Calculated properties

According to r2SCAN, Sc2MnAl (#123) has an electrons per atom (filled shells, Sc 3d) of 2.0, a band centre from the Fermi level (filled shells, Sc 3d) of -1.57 eV, an electrons per atom (filled shells, Mn 3d) of 5.5, a band centre from the Fermi level (filled shells, Mn 3d) of -3.11 eV, an electrons per atom (filled shells, Al 3p) of 2.6 and a band centre from the Fermi level (filled shells, Al 3p) of -2.33 eV. At the r2SCAN level, Ba3Mg2In7 (#166) shows an electrons per atom (filled shells, Ba 5p) of 6.0, a band centre from the Fermi level (filled shells, Ba 5p) of -14.14 eV, an electrons per atom (filled shells, In 5s) of 1.3, a band centre from the Fermi level (filled shells, In 5s) of -5.29 eV, an electrons per atom (filled shells, In 5p) of 2.6 and a band centre from the Fermi level (filled shells, In 5p) of -2.42 eV. At the r²SCAN+U level, Li4CrGeO6 (#5) shows an electrons per atom (filled shells, Cr 3d) of 3.9, a band centre from the valence band top (filled shells, Cr 3d) of -3.08 eV, an electrons per atom (filled shells, Ge 4s) of 0.6, a band centre from the valence band top (filled shells, Ge 4s) of -7.66 eV, an electrons per atom (filled shells, Ge 4p) of 0.9 and a band centre from the valence band top (filled shells, Ge 4p) of -5.04 eV. At the r2SCAN level, CaCrCuAs2 (#119) shows an electrons per atom (filled shells, As 4p) of 4.2 and a band centre from the Fermi level (filled shells, As 4p) of -3.43 eV.